Calculated properties

Formula; Symmetry; Case; Theory; Remark; Result
strained Si(001)-2x1:H (+3.0% in-plane, negative for compression); -; reaction H* + H* → H2(g) (recombinative desorption) at the two atoms of one dimer (Si-H and Si-H), 2.51 nm² surface cell; transition-state theory on HSE06-D3(BJ)//r2SCAN+rVV10 with a ωB97M-V cluster correction; r2SCAN+rVV10 missed its lab check on barriers; "log10[k(400 °C)/s⁻¹] -7.4; log10[k(600 °C)/s⁻¹] -2.6; log10[k(800 °C)/s⁻¹] 0.4; log10[k(1000 °C)/s⁻¹] 2.5"
a-InGaZnO (In:Ga:Zn = 3:1:2); -; In atom (bonded to 6 O at 2.18 to 2.26 Å), quenched, defect-free, sample ID 2; r2SCAN; "such values missed their lab check, which had only other elements; a learned potential made the glass"; "¹¹⁵In C_Q 101 MHz; asymmetry ηQ of the quadrupole coupling tensor 0.52"
Pca2₁ HfO2 with an uncompensated oxygen-vacancy concentration of 1.56% of the O sublattice; -; single-domain (111)-oriented film, +2% biaxial strain, Hf32O63 supercell, axis 1 along the long axis, axis 3 along the polarization referenced to fluorite; r2SCAN; not checked against measurements; "elastic stiffness constant C11 295 GPa; elastic stiffness constant C22 386 GPa; elastic stiffness constant C33 380 GPa; elastic stiffness constant C23 113 GPa; elastic stiffness constant C13 72 GPa; elastic stiffness constant C12 103 GPa"
OH-terminated amorphous InGaZnO4 (6.9 OH/nm²); -; "reaction O-Mg(C5H5)* + H2O → O-Mg(OH)* + CpH (co-reactant's ligand exchange; following O-H* + MgCp2 → O-Mg(C5H5)* + CpH; the grafted Mg is bonded to one O and one OH of the surface), 1.16 nm² surface cell"; r2SCAN+rVV10; "this method missed its lab check on barriers; one patch of a glass that a learned potential made"; "barrier height referenced to the adsorbed state 0.79 eV; saddle-point energy relative to the separated reactants -0.32 eV; energy barrier of the reverse surface reaction, from adsorbed products 0.23 eV; maximum uphill energy along the full pathway through desorption, from any state to any later one 1.42 eV"
Si dangling bond (backed by three Si) with added H near the interface of nitrided SiO2 on Si(001); -; Si side of interface 1, d = 1.4 Å; r2SCAN; "one site in one model; this method missed its lab check"; "length of the Si-H bond, charge 0 1.487 Å; harmonic Si–H stretching wavenumber in charge state 0 2196 cm-1; anharmonic Si–H stretch-mode frequency at charge state 0 2129 cm-1; harmonic Si–D stretching frequency, charge state 0 1580 cm-1; anharmonic Si-D stretch wavenumber at charge state 0 1545 cm-1"
ZrO2 (polar orthorhombic Pca2₁) doped with Sc on 6.25% of the cation sublattice and charge-balanced by vacancies on 1.56% of O sites; -; Zr30Sc2O63 SQS (one configuration), (001) film strained biaxially by +2%, collective polarization reversal, anions crossing the cation planes, Pbcm-mediated; r2SCAN+rVV10; not checked against measurements; "polarization switching barrier 139.3 meV per formula unit; reaction energy of polarization switching, E_final − E_initial, without dopant rearrangement 1.8 meV per formula unit; Psp (half the switching charge along c) 69.2 μC/cm²"
RuSi (ruthenium monosilicide); #221; 0.2 atomic percent excess silicon; r2SCAN + transition-state theory with r2SCAN vibrations; "this method missed its lab check on diffusion in compounds; a lower path may exist"; "Ea(Df.u., 300 °C) for net transport of whole formula units, non-tracer 3.82 eV; log10 D of whole formula units (D in cm²/s, net transport, not tracer) at 100 °C -50.3; log10 D of whole formula units (D in cm²/s, net transport, not tracer) at 300 °C -32.3; log10 D of whole formula units (D in cm²/s, net transport, not tracer) at 400 °C -27.3; D0 for net transport of whole formula units (not tracer) 20 cm²/s; activation volume for net-transport (non-tracer) diffusion of whole formula units 1.31 atomic volumes"
amorphous SiO2 with 4.1 OH per nm²; -; "reaction [C4H7O2]* + Ru(tmm)(CO)3 → [C4H7O2]Ru(tmm)(CO)2* + CO (Ru(tmm)(CO)3 = tricarbonyl(trimethylenemethane)ruthenium) at a full inhibitor layer of butanoic acid (bound by nPrCOOH + OH* → C4H7O2* + H2O; 3.4 per nm²), 1.45 nm² cell, gas at 10 Pa"; transition-state theory on rev-vdW-DF2//r2SCAN+rVV10; "not checked against measurements; an unconfirmed saddle; one patch of a glass that a learned potential made; the slab has a lower form; with estimated vibrations"; log10[k(250 °C)/s⁻¹] for the adsorbed precursor state reacting -7.2
B/P co-doped amorphous silica (3 B and 2 P per 14 Si, Si28B6P4O75 supercell); -; reaction B-O + HCl → B-Cl + H-O of one molecule with one B-O bond, single typical bond, r = 1.35 Å, nearest neighbors 3 O for the attacked B and 1 B + 1 Si for the leaving O, θ = 142° at that O, molecule alongside but not yet reacted; r2SCAN+rVV10; the glass is a bond-switching model; "distance of the departing oxygen atom from the attacked boron atom 1.36 Å; r(B_attacked–Cl_molecule) 4.46 Å; d(Cl_molecule–H_transferred) 1.29 Å; d(O_leaving–H_transferred) 2.60 Å"
otherwise H-terminated 4H-SiC(0001) with bilayer steps; -; "reaction CH3Cl(g) → CH3* + Cl* (dissociative adsorption; CH3 goes to the C atom and Cl to the Si atom) at an atom of a step's edge and a top atom bonded to it (bare C and bare Si), 2.62 nm² surface cell"; transition-state theory on rev-vdW-DF2//r2SCAN+rVV10; r2SCAN+rVV10 missed its lab check on barriers; "log rate (base 10, s⁻¹ per free site) with the gas at 1 Torr as the initial state, at 1100 °C 3.7; log rate (base 10, s⁻¹ per free site) with the gas at 1 Torr as the initial state, at 1350 °C 3.8; log rate (base 10, s⁻¹ per free site) with the gas at 1 Torr as the initial state, at 1600 °C 3.9; log10 of the rate constant in s⁻¹ from the adsorbed state at 1100 °C 11.5; log10 of the rate constant in s⁻¹ from the adsorbed state at 1350 °C 11.9; log10 of the rate constant in s⁻¹ from the adsorbed state at 1600 °C 12.2"
the gas-phase ion-pair formation e⁻ + Ru(allyl)2(CO) → Ru(allyl)(CO)⁺ + allyl⁻ + e⁻; -; -; B2GP-PLYP-D3(BJ)//ωB97X-D3(BJ); not checked against measurements; Eth (thermochemical, 0 K) 9.61 eV
rock-salt MgO with 4 Be for Mg in 16 formula units; -; one quasi-random cell, (001) film clamped to the lattice of NbN, space group P1, pseudocubic axes a ≤ b; r2SCAN+rVV10; "not checked against measurements; the rock-salt cell is far from its ideal form"; "a-axis lattice constant 4.391 Å; b-axis lattice constant 4.399 Å; length of lattice vector c 3.899 Å; Vf.u. 18.82 Å^3; greatest deviation of any interaxial angle from 90° 1.5 deg"
Cl–Co pair (neutral atoms, isolated); -; lowest electronic state found, interaction energy divided by the bare nuclear Coulomb repulsion; scalar-relativistic r2SCAN; not checked against measurements; "φ(r = 0.5 Å) 0.0666; φ(r = 0.6 Å) 0.0457; φ(r = 0.7 Å) 0.0294"
N2O adsorbed on fluorinated bixbyite In2O3(111), with 10.1 F per nm²; -; coverage 0.56 per nm², intact; HSE06-D3//r2SCAN+rVV10; "not checked against measurements; one of several forms of this termination"; adsorption energy (negative if bound) -0.45 eV
gas-phase abstraction Ni(tmeda)Cl2 + H → Ni(CH3N(CH2)CH2CH2N(CH3)CH3)Cl2 + H2; -; tmeda: tetramethylethylenediamine; transition-state theory with Eckart tunneling on PW6B95-D3(BJ)//ωB97X-D3(BJ); "not checked against measurements; spin-contaminated"; "log₁₀[k∞(100 °C)/(cm³ molec⁻¹ s⁻¹)] -17.2; log₁₀[k∞(200 °C)/(cm³ molec⁻¹ s⁻¹)] -16.1; log₁₀[k∞(300 °C)/(cm³ molec⁻¹ s⁻¹)] -15.4; log₁₀[k∞(400 °C)/(cm³ molec⁻¹ s⁻¹)] -14.8"
isolated Pt adatom on I4/mmm-phase Pt2Si(110) with Si surface termination; -; bulk-truncated surface, most stable termination; RPBE + transition-state theory with r2SCAN vibrations; the same calculation in r2SCAN missed its lab check on pure metals' adatoms; "log₁₀(D⊥ / cm² s⁻¹) of the defect at 300 °C, perpendicular to [-110] -5.8; log10 of the mass-transfer surface diffusivity δs·Ds in cm^3/s across [-110] at 100 °C, stoichiometric composition -21.9; log10 of the mass-transfer surface diffusivity δs·Ds in cm^3/s across [-110] at 300 °C, stoichiometric composition -17.8; log10 of the mass-transfer surface diffusivity δs·Ds in cm^3/s across [-110] at 400 °C, stoichiometric composition -16.6"